DFT results

Formula  Space group  System  Theory  Remark  Result
SrZnO2 (strontium zinc oxide)  Pnma  -  PBE  -  density 5.41 g/cm³; energy above competing phases -2 meV/atom; cohesive energy 4.32 eV/atom
B1 Hf2 Ir4 Os2  P4/mmm  -  r²SCAN  -  formation energy -0.74 eV/atom
La2YCrO6  P21/c  -  r2SCAN+U  -  density 6.32 g/cm³; energy above competing phases 48 meV/atom
Cu1 Mn1 Ni1 O4  Imma  -  r²SCAN  -  density 5.77 g/cm³; cohesive energy 4.73 eV/atom; states at Fermi level 0.28 per eV per atom
Ge2 Li1 Mn1 O6  C2/c  -  r²SCAN  -  density 4.48 g/cm³; energy above competing phases 25 meV/atom; cohesive energy 4.92 eV/atom
Co5 Na1 O6  P1  -  r2SCAN+U  -  magnetic moment 0.17 μB/atom
Cr2 Mn2 Ni1 Se6  P-3m1  -  r2SCAN+rVV10  -  volume 19.4 Å³/atom
Mg1 N2 Zr1  Fd-3m  -  r²SCAN  -  density 5.18 g/cm³; energy above competing phases 16 meV/atom; cohesive energy 5.84 eV/atom
Co1 Fe1 Mg1 Y1  Pmma  -  r²SCAN  -  volume 18.7 Å³/atom
CrGeO4  I41/a  -  r2SCAN+U  -  volume 9.4 Å³/atom
La1 N2 Y1  R-3m  -  HSE06  -  calculated least direct gap 1.12 eV
Fe1 Na1 S2  I-42d  -  r²SCAN  -  formation energy -0.91 eV/atom
Cu1 F9 Li7  P1  -  r²SCAN  -  density 3.09 g/cm³; energy above competing phases 34 meV/atom; cohesive energy 4.24 eV/atom
Cl10 Mn7 S2  P-3m1  -  r2SCAN+U+rVV10  the magnetic order is undecided  magnetic moment 0.26 μB/atom
La1 Pb1 Pt2  P63/mmc  -  r²SCAN  -  shear modulus 27 GPa; Young's modulus 76 GPa
Ca1 O6 Ru2 Y1  Imm2  -  r²SCAN  -  density 6.13 g/cm³; energy above competing phases 90 meV/atom; cohesive energy 5.79 eV/atom; states at Fermi level 0.32 per eV per atom
Gd1 O6 Sb1 Ti1  P312  -  r²SCAN  the magnetic order is undecided  largest atomic moment 6.88 μB; magnetisation 0.71 T; lead of parallel spins over the best other order 0.0 meV per magnetic atom
Ba4 Cd1 Ir5  C2/m  -  r²SCAN  -  volume 25.5 Å³/atom
Ca2 Fe3 O7  C2/m  -  r2SCAN+U  -  formation energy -2.14 eV/atom
Ag1 Bi1 Cd1 O4  P2/m  treated as non-magnetic  r2SCAN+rVV10  -  bulk modulus 77 GPa
Au1 Cu1 Ga4 La2  Amm2  -  r2SCAN+rVV10  -  shear modulus 45 GPa; Young's modulus 115 GPa
Ce1 Cl6 Sn1  P-31c  -  HSE06  -  calculated band gap 1.29 eV
Cs3 Nd1 Te3  C2/m  treated as non-magnetic  PBE  -  formation energy -1.22 eV/atom
Mo2 O6 V3  C2/m  -  r2SCAN+U  -  largest atomic moment 2.14 μB; magnetisation 0.29 T; lead of parallel spins over the best other order -295 meV per magnetic atom